## Ag2 Sb2 Sr1 (I4/mmm)
r²SCAN, from the Fermi surface results
mean plasma energy ħω_p: 3.68 eV

## FeTi2S4 (Fd-3m)
r²SCAN results
maximum on-site magnetic moment: 3.13 μ_B
saturation magnetization: 0.18 T
magnitude of the spin polarization at the Fermi level: 100 %
ferromagnetic stabilization energy relative to the lowest competing magnetic order: 35 meV per magnetic atom

## wurtzite-derived β-CuGaO2
r²SCAN, averaged at 300 K results
mean hole effective mass mh*: 15.28 m_e

## Li2SiAs2 (Fdd2)
r²SCAN results
enthalpy of formation: -0.5 eV atom⁻¹

## InI (Cmcm)
r²SCAN+rVV10 results
remark: without LO-TO splitting
top zone-centre optical mode: 89 cm⁻¹

## WC-type ZrS (P-6m2)
r²SCAN results
magnetic moment: 0.0 Bohr magnetons per atom

## PdSe (P42/m)
r²SCAN results
enthalpy of formation: -0.4 eV atom⁻¹

## CdSc2Se4 (Fd-3m)
r²SCAN+rVV10, averaged at 300 K results
mean hole effective mass mh*: 0.71 m_e